With PBEsol, we obtain for Rb2NaInF6 in #87 an elastic constant C33 of 69.49 GPa, an elastic constant C44 of 14.12 GPa, a Poisson's ratio (Hill average) of 0.296, a longitudinal speed of sound in a polycrystal of 3.885 km/s, a transverse speed of sound in a polycrystal of 2.091 km/s and an elastic Debye temperature of 273.7 K.

Calculations on CsLaTe2O8 in #164 with PBEsol yield an elastic constant C33 of 16.41 GPa, an elastic constant C44 of 10.63 GPa, a Poisson's ratio (Hill average) of 0.249, a longitudinal speed of sound in a polycrystal of 2.746 km/s, a transverse speed of sound in a polycrystal of 1.587 km/s and an elastic Debye temperature of 184.5 K.

Calculations on Cr2MoRu in #166 with PBEsol yield an elastic constant C33 of 436.0 GPa, an elastic constant C44 of 107.7 GPa, a highest zone-centre vibration of the computed cell of 237.4 cm⁻¹, a Poisson's ratio (Hill average) of 0.333, a longitudinal speed of sound in a polycrystal of 6.677 km/s and a transverse speed of sound in a polycrystal of 3.343 km/s.

With PBEsol, we obtain for SrLaAg2Pb2 in P-3m1 an elastic constant C33 of 50.71 GPa, an elastic constant C44 of 21.57 GPa, a Poisson's ratio (Hill average) of 0.253, a longitudinal speed of sound in a polycrystal of 3.052 km/s, a transverse speed of sound in a polycrystal of 1.755 km/s and an elastic Debye temperature of 192.2 K.

With PBEsol, we obtain for Sc5InYN7 in #160 an elastic constant C33 of 400.1 GPa, an elastic constant C44 of 125.6 GPa, a Poisson's ratio (Hill average) of 0.220, a longitudinal speed of sound in a polycrystal of 8.517 km/s, a transverse speed of sound in a polycrystal of 5.102 km/s and an elastic Debye temperature of 738.5 K.

Calculations on Sc6Ag4AlIn in I4/mmm with PBEsol yield an elastic constant C33 of 110.9 GPa, an elastic constant C44 of 59.19 GPa, a Poisson's ratio (Hill average) of 0.314, a longitudinal speed of sound in a polycrystal of 4.805 km/s, a transverse speed of sound in a polycrystal of 2.505 km/s and an elastic Debye temperature of 308.9 K.

With HSE06, we obtain for CuHf2P3 in P-4m2 an elastic constant C33 of 223.1 GPa, an elastic constant C44 of 15.14 GPa, a Poisson's ratio (Hill average) of 0.351, a longitudinal speed of sound in a polycrystal of 4.756 km/s, a transverse speed of sound in a polycrystal of 2.276 km/s and an elastic Debye temperature of 299.6 K.

Calculations on ZrNiAs in #194 with r2SCAN yield an elastic constant C33 of 216.7 GPa, an elastic constant C44 of 85.26 GPa, a Poisson's ratio (Hill average) of 0.291, a longitudinal speed of sound in a polycrystal of 5.870 km/s, a transverse speed of sound in a polycrystal of 3.187 km/s and an elastic Debye temperature of 420.3 K.

With PBEsol, we obtain for AgBS2 in #122 an elastic constant C33 of 116.4 GPa, an elastic constant C44 of 16.01 GPa, a highest zone-centre vibration of the computed cell of 648.9 cm⁻¹, a Poisson's ratio (Hill average) of 0.391, a longitudinal speed of sound in a polycrystal of 5.344 km/s and a transverse speed of sound in a polycrystal of 2.258 km/s.

Calculations on LuZr4 in #87 with PBEsol yield an elastic constant C33 of 107.9 GPa, an elastic constant C44 of 47.38 GPa, a Drude plasma energy (mean over directions) of 4.804 eV, a Drude plasma energy (in the basal plane) of 4.804 eV, a Drude plasma energy (along c) of 4.804 eV and a resistivity times mean free path, ρλ (mean over directions) of 8.411 10⁻¹⁶ Ω m².

Calculations on K3YI6 in R-3 with PBEsol yield an elastic constant C33 of 12.96 GPa, an elastic constant C44 of 4.55 GPa, a highest zone-centre vibration of the computed cell of 158.8 cm⁻¹, a Poisson's ratio (Hill average) of 0.349, a longitudinal speed of sound in a polycrystal of 2.120 km/s and a transverse speed of sound in a polycrystal of 1.020 km/s.

Calculations on LaOs2Al2B in P4/mmm with PBEsol yield an elastic constant C33 of 259.9 GPa, an elastic constant C44 of 84.56 GPa, a Poisson's ratio (Hill average) of 0.224, a longitudinal speed of sound in a polycrystal of 5.592 km/s, a transverse speed of sound in a polycrystal of 3.336 km/s and an elastic Debye temperature of 431.5 K.